Computed values

the Co3Al2Si (110) surface (P4/mmm) (5.9 Å slab) was studied in PBEsol+DMFT, where its maximum long-time d-shell magnetic moment in the paramagnetic phase equals 0.308 μB, its max. instantaneous d moment equals 1.393 μB and its ratio of the quasiparticle effective mass to the band mass equals 1.465.

A neutral iron antisite on the tin site in Sc3FeGa3Sn2 (P-62m) (simulation box of 27 atoms) was studied in PBEsol+DMFT, where its maximum long-time d-shell magnetic moment in the paramagnetic phase equals 0.992 μB and its max. instantaneous d moment equals 1.951 μB.